Calculations on a Sn_Si-C_O pair in α-quartz silicon(IV) oxide (P3₂21) (charge -1, spin 1/2, about C1 symmetry, nucleus: O with 2 Si at 1.60 to 1.61 Å, 3.22 Å from the atom with the most spin) with PBEsol on HSE06 geometries yield an isotropic ¹⁷O hyperfine coupling a of -4.56 MHz, an axial ¹⁷O hyperfine coupling b (A∥ = a + 2b) of -1.08 MHz, a quadrupole coupling eQVzz/h of ¹⁷O of -5.15 MHz and a net spin on the atom (in its Voronoi cell) of 0.011 electrons.
Calculations on the Cr_Hf defect in m-hafnium(IV) oxide (charge -1, spin 3/2, about C1 symmetry, nucleus: O with 1 Cr at 1.94 Å and 2 Hf at 2.04 to 2.05 Å, 1.94 Å from the atom with the most spin) with r2SCAN on HSE06 geometries (remark: in a test radical the isotropic part was over 25% off the all-electron value) yield an isotropic ¹⁷O hyperfine coupling a of 0.93 MHz and an axial ¹⁷O hyperfine coupling b (A∥ = a + 2b) of 1.80 MHz.